Calculated properties

- Ba4GeBr4 (space group P-43m): PET-OMat-S (machine-learned potential) atomic volume 48.7 Å³/atom